{"compound": "dangling bond on a Ge atom back-bonded to two Ge and one Si, near the interface between SiO₂ and unstrained Si₀.₂₅Ge₀.₇₅(001)", "system": "0.5 Å into the Si0.25Ge0.75 from interface 2, total charge +1, reaction: Ge-H → bare Ge + H in a nearby bond", "method": "HSE06", "remark": "one path at one site in one model; this method missed its lab check", "energy of the transition state relative to the neutral passivated site alone and a hole at the valence edge of Si0.25Ge0.75 [eV]": 2.64}